Calculated properties

1. cubic Ac2MgIn in #225: r2SCAN meta-GGA formation energy -0.35 eV per atom
2. CsMnTe2 in I-4m2: HSE06 hybrid DFT formation energy -0.73 eV per atom
3. monoclinic CoGe2Se6 in #12: r2SCAN+rVV10 formation energy -0.23 eV per atom
4. FeCoAs2 in P21/m: r2SCAN meta-GGA formation energy -0.13 eV per atom
5. tetragonal Ni5CuSbSe2 in #119: r2SCAN meta-GGA formation energy -0.15 eV per atom
6. monoclinic Sr5As3 in #12: r2SCAN meta-GGA formation energy -1.28 eV per atom
7. rhombohedral GaBS3 in #167: r2SCAN meta-GGA formation energy -0.46 eV per atom
8. monoclinic SrTi4V3O12 in #12: r2SCAN+U formation energy -2.98 eV per atom
9. triclinic Sr8Ti5Re3O24 in #2: r2SCAN+U formation energy -3.07 eV per atom
10. NiPd2Zn in P4/mmm: r2SCAN meta-GGA formation energy -0.28 eV per atom
11. monoclinic BiAlO3 in #14, non-spin-polarized: r2SCAN meta-GGA formation energy -2.24 eV per atom
12. monoclinic Cu3Zn3In in #11: r2SCAN meta-GGA formation energy -0.08 eV per atom
13. Ta3Al3Bi4 in P21/c: r2SCAN+rVV10 formation energy -0.10 eV per atom
14. CoAlCrBSe6 in R3: r2SCAN+rVV10 formation energy -0.55 eV per atom
15. NdFeTe3 in Cmcm: r2SCAN+rVV10 formation energy -0.85 eV per atom
16. cubic FrAu in #221: r2SCAN meta-GGA formation energy -0.31 eV per atom
17. orthorhombic Co4Rh5Pt in #38: DFT (PBEsol) formation energy 0.05 eV per atom
18. rhombohedral Ga2SnVO6 in #146: r2SCAN+U formation energy -2.05 eV per atom
19. orthorhombic Cd3Be2O5 in #36: r2SCAN meta-GGA formation energy -1.85 eV per atom
20. hexagonal La3MoO6 in #193: r2SCAN meta-GGA formation energy -3.04 eV per atom
21. cubic RaSnF6 in #216: r2SCAN meta-GGA formation energy -3.24 eV per atom
22. Ti5Fe8Ge3 in Pm-3m: r2SCAN meta-GGA formation energy -0.26 eV per atom
23. YPdPt6Al4 in I4/mmm: r2SCAN meta-GGA formation energy -1.08 eV per atom
24. monoclinic CoRu3As8 in #10: r2SCAN meta-GGA formation energy -0.39 eV per atom